Computed values

| Formula | Space group | Functional | Result |
|---|---|---|---|
| Ti-Ir compound Ti₄Ir | I4/m, tetragonal | AM05 | density of states within about 0.2 eV of the Fermi level 1.350 states/eV per atom |
| ordered MgS₀.₅Te₀.₅ | R3m, rhombohedral | hybrid DFT (HSE06) | calculated band gap 2.33 eV |